* Na3LaBr6 in P21/c: HSE06 calculated minimum direct energy gap 4.12 eV